Calculated properties

Crystal	Symmetry	Functional	Formation energy [eV per atom]
Cd5Zn(OH)S5Cl	Pm	HSE06+D3	-0.88
La6Be3Sc4Si3O24	I-43d	HSE06	-3.35
Mg2TiB4F	R-3m	r2SCAN	-1.00
NaMo2(PO4)3	R-3c	r2SCAN+rVV10	-2.30
Li2Ta2Mo3Si2N10	R3m	PBEsol	-0.94
Li9Sr8MgGa8Al12Si2N31	P1	r2SCAN	-1.07
K4IrCuSn9	Fmm2	r2SCAN+rVV10	-0.19
AcAl3Te6	P4/ncc	r2SCAN+rVV10	-0.88
Ta6W5Sb2	P4/mmm	r2SCAN	-0.07
NaCd3O4	Cmmm	r2SCAN	-1.20
HgZn15Ga2Al2S16Cl12	P-4	r2SCAN+rVV10	-1.14
BaTh2S4	Cmcm	r2SCAN	-2.23
Gd7TiTa8O32	C2	r2SCAN	-3.45
BaNb2O3	Cmcm	r2SCAN	-2.50
AgZn19Ge20N40	P1	r2SCAN	-0.29
Mg6Ti9N16	P2/m	r2SCAN	-1.56
Cs4ZnSe3	P21/m	r2SCAN	-1.25
KLaTiOF6	P21	r2SCAN	-3.81
CaCu2GeS4	I-42m	r2SCANh	-0.91
Sc2TaC2N	P-3m1	r2SCAN	-1.27
LuHf2(CN2)N3	C2/m	r2SCAN	-1.34
Sc10C4O7	P-1	r2SCAN	-2.52
ZnNbF6	R-3	r2SCANh	-3.06
AcNiC2	Cc	r2SCAN	-0.20